## AlH(acac)(ads) → AlH(ads) + acac(ads) on Ru(0001), acac: acetylacetonate
harmonic transition-state theory on r²SCAN+rVV10//rev-vdW-DF2 results
remark: the same calculation in rev-vdW-DF2 missed its lab check on barriers
lg(k_fwd/s⁻¹) at 200 °C: -0.4
lg(k_fwd/s⁻¹) at 300 °C: 1.7
lg(k_fwd/s⁻¹) at 400 °C: 3.2
300 °C reverse rate constant per site at unit coverages, log10(k/s⁻¹): 10.9

## reaction Rh(acac)(CO)2* → Rh(CH3C(O)CHC(CH2)O)(CO)2* + H* on Rh(111) precovered with 23.5 B per nm², 1.57 nm² cell, acac: acetylacetonate
harmonic transition-state theory on optB88-vdW//rev-vdW-DF2 results
remark: the same calculation in rev-vdW-DF2 missed its lab check on clean surfaces' barriers; the surface itself rearranges; the layer has a lower arrangement that the search missed; the barrier may be too high, as the path starts above the reactants' lowest state; the search may have missed a lower arrangement of the layer; may be too fast, as any rise to the separated fragments isn't counted
lg(k_fwd/s⁻¹) at 200 °C: -10.7
lg(k_fwd/s⁻¹) at 300 °C: -6.8
lg(k_fwd/s⁻¹) at 400 °C: -4.0